DFT results

1. an O vacancy with added S near the interface of amorphous HfO2 on amorphous In2O3, 2.0 Å into the amorphous HfO2 from interface 1: r²SCAN (remark: one site in one model; one charge is only metastable; includes a wider rearrangement of the stack; the same calculation in HSE06 missed its lab check) trap energy ET − EV for the +2/+1 transition, with respect to the a-In2O3 valence band 2.38 eV, trap energy ET − EV for the +2/0 transition, with respect to the a-In2O3 valence band 1.73 eV